HBr adsorbed on amorphous SiO2 with 4.1 OH per nm², coverage 0.69 per nm², intact | RPA@PBEsol//r2SCAN+rVV10 (remark: not checked against measurements; one small patch, and a learned potential made the glass; the surface is metastable, as it has a lower form) | adsorption energy (negative if bound) -0.26 eV